Calculated properties

r2SCAN+rVV10 predicts that RbKBi(BO3)(CO3) (R-3m) has an energy separation to the next conduction band at the CBM of 0.55 eV, a smallest energy separation to the next band among states near the valence band maximum of 0.01 eV, a mh* along the lightest direction of 1.56 mₑ, a depth of the highest opposite-spin valence state below the valence band maximum of 0.00 eV and an energy separation between the highest and second-highest valence bands at the VBM k-point of 0.05 eV.